First-principles data

Compound, Space group, Theory, Mean atomic volume [Å3/atom]
WRh7, Fm-3m, SCAN, 13.7